DFT results

According to r²SCAN, cubic HfCo4Al in F-43m has a magnetization M of 0.87 μB per atom. At the PBEsol level, orthorhombic TiW2Re in Immm shows a magnetization M of 0.00 μB per atom. According to r²SCAN, monoclinic MgMn9Co8Al18 in C2/m has a magnetization M of 0.65 μB per atom. At the r2SCAN+rVV10 level, BaLa2O4 in Fd-3m shows a magnetization M of 0.00 μB per atom. According to r²SCAN, orthorhombic PuOsSi in Pnma has a magnetization M of 0.00 μB per atom. At the HSE06+D3 level, tetragonal Li2HgSnTe4 in I-42m shows a magnetization M of 0.00 μB per atom. According to rev-vdW-DF2, monoclinic TlSbO2 in C2/c has a magnetization M of 0.00 μB per atom. At the r2SCAN+rVV10 level, rhombohedral Pt2Cu3 in R-3m shows a magnetization M of 0.00 μB per atom. At the r2SCAN+rVV10 level, La3Cu2In3 in Cmcm shows a magnetization M of 0.00 μB per atom. At the r²SCAN level, chalcopyrite-type NaPN2 shows a magnetization M of 0.00 μB per atom. At the r²SCAN level, orthorhombic LaPtGa in Pnma shows a magnetization M of 0.00 μB per atom. At the r²SCAN level, cubic LaPt3Se4 in Pm-3n shows a magnetization M of 0.00 μB per atom. At the r2SCAN+rVV10 level, orthorhombic Ba3As4 in Fdd2 shows a magnetization M of 0.00 μB per atom. According to r²SCAN, FeAsS in P21/c has a magnetization M of 0.00 μB per atom. According to HSE06, PdZrF6 in Fm-3m (remark: the magnetic order is undecided) has a magnetization M of 0.00 μB per atom. At the r²SCAN level, monoclinic LaMg11Cd in C2/m shows a magnetization M of 0.00 μB per atom. According to r²SCAN, β-NaVO3 has a magnetization M of 0.00 μB per atom. At the r²SCAN level, hexagonal Lu7Pt3 in P63mc shows a magnetization M of 0.17 μB per atom. At the r²SCAN level, cubic Rh3PtH in Pm-3m (remark: the magnetic order is undecided) shows a magnetization M of 0.43 μB per atom. At the r2SCAN+rVV10 level, Ce3TlO in Pm-3m (remark: the magnetic order is undecided) shows a magnetization M of 0.00 μB per atom. At the r²SCAN level, cubic Li3NbS4 in P-43m shows a magnetization M of 0.00 μB per atom. According to r²SCAN, orthorhombic V4Ni2P3 in Amm2 has a magnetization M of 0.00 μB per atom. At the HSE06 level, triclinic Sr3Ga8Sn(SeO3)16 in P1 shows a magnetization M of 0.00 μB per atom. At the r2SCANh level, La2AgN in Cmcm shows a magnetization M of 0.00 μB per atom. At the r²SCAN level, tetragonal Ti4Pb in I4/m shows a magnetization M of 0.00 μB per atom. At the r²SCAN level, fluorite-type SrF2 shows a magnetization M of 0.00 μB per atom. At the r²SCAN level, orthorhombic Y2Ni3Si5 in Ibam shows a magnetization M of 0.00 μB per atom. At the LDA level, rhombohedral BaYMg17 in R3m shows a magnetization M of 0.00 μB per atom. According to r2SCAN+rVV10, rhombohedral ScInTe3 in R-3m has a magnetization M of 0.00 μB per atom. According to r²SCAN, orthorhombic Mg2AgGa3 in Cmcm has a magnetization M of 0.00 μB per atom. At the r2SCAN+rVV10 level, monoclinic TlAsO2 in Cc shows a magnetization M of 0.00 μB per atom. According to r2SCAN+rVV10, TlBaAg2Te4 in I4mm has a magnetization M of 0.00 μB per atom.